Computed values

MnRh5Se8 (space group I-4m2) by DFT (PBEsol) -> density of states within about 0.4 eV of the Fermi energy 0.516 states/eV per atom, spin polarization near E$_{F}$ 5.76 %, largest on-site spin moment 3.225 μ_B
Mo2GaC MAX phase (space group P63/mmc), Nb substituting for Mo, 1 in 16 by DFT (PBEsol) -> density of states within about 0.4 eV of the Fermi energy 0.578 states/eV per atom
AuAgBa$_{2}$O$_{4}$ (space group P4/mmm, No. 123) by r2SCAN meta-GGA -> density of states within about 0.4 eV of the Fermi energy 0.591 states/eV per atom
SnAg$_{5}$Se$_{6}$ (space group C2/m, No. 12), neutral selenium antisite on the silver site (site 3 of 3), 36 atoms/cell by BLYP -> density of states within about 0.4 eV of the Fermi energy 0.410 states/eV per atom